Simulation summary

Q: What does r²SCAN give for Y<sub>2</sub>Pd<sub>4</sub>CuP<sub>3</sub> (P-4m2, No. 115)?
A: The ε<sub>1</sub> at 633 nm is -1.4 and the imaginary relative permittivity (2nk) at 633 nm is 15.

Task: estimate the r²SCAN result for Ca3Cu4Al2 (C2/m).
Answer: ε<sub>1</sub> at 633 nm -8.7 and imaginary relative permittivity (2nk) at 633 nm 12